## monoclinic gallium sesquioxide, Li at the Ga position (LiGa), charge +1, spin 3/2, on the Ga site with 4 O at a mean 1.84 Å, about Cs symmetry, nucleus: O with 3 Ga at 1.85 to 2.01 Å, 4.91 Å from the atom with the most spin, mean of 2 alike
r2SCAN on HSE06 geometries results
remark: the ground state is unsure; in a test radical the isotropic part was over 25% off the all-electron value
Fermi contact hyperfine coupling a_iso of ¹⁷O: -14.3 MHz
uniaxial hyperfine constant b of the oxygen-17 nucleus (A∥ = a + 2b): -9.98 MHz

## Ti₂N (dititanium nitride) (P4₂/mnm), B interstitial (Bᵢ), lowest-energy site, α-rhombohedral B reference
r2SCAN+rVV10 on rescaled r2SCAN geometries results
remark: not checked against measurements
solution energy without ZPE correction: 0.55 eV

## CaMgSi₂O₆ (amorphous), reaction Si-O + HF → Si-F + H-O of one molecule with one Si-O bond, one representative site: d(Si–O) = 1.67 Å, attacked Si neighbors 4 O, leaving O neighbors 2 Si + 1 Ca, ∠Si–O–X = 88°, 111° from this bond
r2SCAN+rVV10 results
remark: this method missed its lab check on reaction energies; a learned potential made the glass; other bonds change too; the search is unsure in glasses with a metal
E(product) − E(empty glass) − E(free molecule): -0.35 eV

## gaseous PtCl2(tmeda), name: dichloro(tetramethylethylenediamine)platinum
PBE0-D3(BJ)//ωB97X-D3(BJ) results
remark: not checked against measurements
vertical ionisation energy (VIE): 7.53 eV
first adiabatic ionization energy: 7.44 eV
adiabatic EA (anion relaxes to weakly associated fragments): 0.59 eV
E(neutral) − E(anion) at the optimised anion geometry (weakly bound fragments): 3.73 eV

## gas-phase reaction Hf(CH3O)(MeCp)2(CH3) + SiH3OSiOSiH3 → Hf(Si(CH3)(OSiH3)2)(CH3O)(MeCp)2, second reactant: a molecular model of a twofold Si, which is a silylene; surface modeled: silica
ωB97M-V//ωB97X-D3(BJ) results
Eckart-barrier tunneling enhancement factor at the highest saddle point at 100 °C: 1
Eckart-barrier tunneling enhancement factor at the highest saddle point at 200 °C: 1
Eckart-barrier tunneling enhancement factor at the highest saddle point at 300 °C: 1
Eckart-barrier tunneling enhancement factor at the highest saddle point at 400 °C: 1

## NH₃* → NH₂* + H* step on ruthenium(101̄5) carrying 1.2 preadsorbed 1,3-cyclohexadiene (chd) molecules per nm², 1.69 nm² cell, chd: 1,3-cyclohexadiene
optB88-vdW//rev-vdW-DF2 results
remark: the same calculation in rev-vdW-DF2 missed its lab check on clean surfaces' barriers; any barrier to entering the layer is left out
apparent activation energy relative to the gas-phase reactant: -0.07 eV

## additional adsorbed I atom on IrSi(011) (setting b < a < c) with Si termination and a precoverage of 8.9 I per nm², in-plane cell area 1.57 nm²
rev-vdW-DF2 results
remark: the layer rearranges into a higher form than its reference, and a lower one may exist
shortest I–Ir bond length between adsorbate and surface: 2.67 Å

## (1̄11)-oriented β-ZrF₄ surface, ligand transfer F* + GaCl3 → Cl* + GaFCl2, which hands Cl to a top Zr atom (originally bonded to 6 F), surface area of 1.80 nm² per cell
ωB97M-V//r2SCAN+rVV10 results
remark: r2SCAN+rVV10 missed its lab check on barriers; a higher saddle may lie on the way; a lower path may exist; the barrier may be largely the molecule's release from another site
energy barrier from the adsorbed state: 0.66 eV
energy of the transition state relative to the isolated reactants: -0.49 eV
reverse activation barrier relative to the adsorbed products: 0.11 eV
E_a,overall (largest rise from any state to a later one, incl. desorption): 1.82 eV

## wurtzite ZnS with Mg on 16.7% of the cation sites, stress-free, one quasi-random Zn40Mg8S48 cell
DFT (PBEsol) results
remark: not checked against measurements
static k value perpendicular to the c-axis at fixed strain: 8.35
static dielectric constant along c at fixed strain: 8.88
electronic dielectric constant in the basal plane: 5.64
ε∞ (E ∥ c): 5.76

## alpha-aluminum(III) oxide, vanadium at the Al position, lowest-energy configuration for each charge state
r2SCAN meta-GGA results
remark: the supercell may bias an open shell's anisotropy; not checked against measurements
minimum principal component of the elastic dipole tensor, charge state +1, Fermi level at the valence band maximum (positive for expansion): 0.8 eV
elastic dipole P_mid (intermediate eigenvalue, positive for outward expansion of the crystal), charge +1, E_F = VBM: 3.7 eV
maximum eigenvalue of the elastic dipole tensor P_ij for q = +1 and E_F = E_VBM (positive = expansive): 10.7 eV

## Ti on W's site in free-standing monolayer WS2 (2H) under 2% biaxial compression
HSE06 hybrid DFT results
lowest-energy charge state for a mid-gap Fermi level: -1 e
most positive thermodynamically stable charge: 0.00 e
most negative thermodynamically stable charge: -2 e

## oxygen-vacancy–hydrogen complex near the interface of Al₂O₃-capped Al₀.₂₅Ga₀.₇₅N(0001), 0.8 Å into amorphous Al₂O₃ from interface 1 (Ga face, (0001), of Al₀.₂₅Ga₀.₇₅N)
TASK results
remark: one site in one model; one charge is only metastable; the passivant doesn't stay bonded at the defect; the same calculation in HSE06 missed its lab check
energy of the +2/+1 transition level relative to the valence-band edge of Al₀.₂₅Ga₀.₇₅N: -0.41 eV